Calculated properties

We ran EAM (force field) on TiCu6Al (No. 25) (remark: doubtful: it relaxed to a cell whose proportions differ from the given one's by over 8%) and found that its cell volume per atom is 13.4 Å3/atom.

We ran PET-OMAD-S (machine-learned potential) on Sc4Sb2PTe (No. 123) and found that its cell volume per atom is 22.9 Å3/atom.

We ran HSE06 hybrid DFT on Cs2InBiI6 (No. 148) and found that its cell volume per atom is 50.3 Å3/atom.

We ran DFT (PBEsol) on Ba2CaB2Se6 (No. 12) and found that its cell volume per atom is 26.6 Å3/atom.

When LiHTe (Pmc21) (+2.25% biaxial strain in the (100) plane) is calculated with rev-vdW-DF2, the cell volume per atom is 23.4 Å3/atom.

We ran HSE06+D3(BJ) on NbWMoS6 (No. 156) (-3% strain applied along the [11-20] axis) and found that its cell volume per atom is 16.6 Å3/atom.

We ran DFT (PBEsol) on Ca3Sc3Si2TaO14 (No. 150) and found that its cell volume per atom is 12.9 Å3/atom.

When HfMn3Ga8 (No. 156) (at 3 GPa) is calculated with r2SCAN meta-GGA, the cell volume per atom is 15.7 Å3/atom.